1. ZnIn3PTe2Se2 (space group P1): BEEF-vdW conduction-band effective mass 0.09 m₀
2. Mg2SiSe4 (space group Fd-3m): OFR2 conduction-band effective mass 0.08 m₀